DFT-PBEsol run on tetragonal CoRuSi2 (P4/mmm) (remark: without LO-TO splitting) finished: highest Γ-point phonon frequency = 468 1/cm
PET-MAD-S 1.6+D3(BJ) (machine-learned potential) run on rhombohedral ordered In0.5Ga0.5Se (R3m) (remark: without LO-TO splitting) finished: highest Γ-point phonon frequency = 268 1/cm
PBE+D3(BJ) run on WPBr (R3m) (remark: without LO-TO splitting) finished: highest Γ-point phonon frequency = 398 1/cm
PET-OMAD-S (machine-learned potential) run on PbSnSSe (R3m) (remark: without LO-TO splitting) finished: highest Γ-point phonon frequency = 183 1/cm